Task: estimate the DFT (r2SCAN) result for the Ni4Pd(100) surface (C2/m) (10.8 Å film).
Answer: average DOS within approximately ±0.2 eV of the Fermi level 1.030 states/eV per atom, spin polarization near the Fermi level -74.24 % and largest atomic spin magnetic moment 0.878 Bohr magnetons